DFT results

reaction CH2CCHC(CH2)O* + O* → CH2C(O)CHCCH* + OH* on the Mo(110) surface; harmonic transition-state theory on optB88-vdW//rev-vdW-DF2 (remark: the same calculation in rev-vdW-DF2 missed its lab check on barriers); log₁₀(k_−1/s⁻¹), reverse step, per site with θ = 1 for each reacting adsorbate, T = 300 °C: 6.2
elementary step Si3H8* + Cl* → SiH3SiH2SiH2* + HCl* on hexagonal MoSi2(10-11) with Si termination; harmonic transition-state theory on optB88-vdW//rev-vdW-DF2 (remark: the same calculation in rev-vdW-DF2 missed its lab check on barriers; a bond is so stretched that an adsorbate may be little more than its pieces; a lower path, on which other bonds change too, may exist); log₁₀(k_−1/s⁻¹), reverse step, per site with θ = 1 for each reacting adsorbate, T = 300 °C: 1.6
reaction chd* → cyclo[CH2CHCHCHCHCH]* + H* on Si-terminated C54-TiSi2(111), chd: 1,3-cyclohexadiene; harmonic transition-state theory on RPBE//rev-vdW-DF2; log₁₀(k_−1/s⁻¹), reverse step, per site with θ = 1 for each reacting adsorbate, T = 300 °C: 7.9; log10 of the fraction of gas-phase collisions with the surface that lead to reaction at 300 °C: -13.2
reaction HCOOH* → HCO* + OH* on Ru(0001) precovered with 1.3 PhEt per nm², 1.59 nm² cell, PhEt: ethylbenzene; harmonic transition-state theory on optB88-vdW//rev-vdW-DF2 (remark: the same calculation in rev-vdW-DF2 missed its lab check on clean surfaces' barriers; an adsorbed state may be short-lived); log₁₀(k_−1/s⁻¹), reverse step, per site with θ = 1 for each reacting adsorbate, T = 300 °C: 4.8